{"formula": "clean Mo(110) vs. amorphous SiO2 with 4.1 OH/nm²", "case": "initial uptake of tricarbonyl(trimethylenemethane)ruthenium after the inhibitor butylphosphonic acid (100 Pa; a layer with a one-molecule gap in each cell wherever it stays), P_prec = 10 Pa", "xc": "transition-state theory on r2SCAN+rVV10 (no better than guessing on published processes)", "remark": "this method missed its lab check on sticking probabilities; first steps on ideal surfaces, not a film's selectivity; one patch of a glass that a learned potential made; the reference surface relaxed to a lower form; the slab has a lower form; this approach missed its lab check on selectivity; uptake on Mo(110) may be too low; uptake on SiO2 may be too high", "log10(R_Mo(110)/R_SiO2) for uptake at 150 °C": -45.0, "log10(R_Mo(110)/R_SiO2) for uptake at 250 °C": -36.7, "log10(R_Mo(110)/R_SiO2) for uptake at 350 °C": -30.9}